DFT results

## TiMoSe4 in P-6m2
PBE+D3(BJ) results
theoretical electronic band gap: 0.0 eV

## zirconium monochloride (ZrCl), sheet
DFT (PBEsol) results
theoretical electronic band gap: 0.0 eV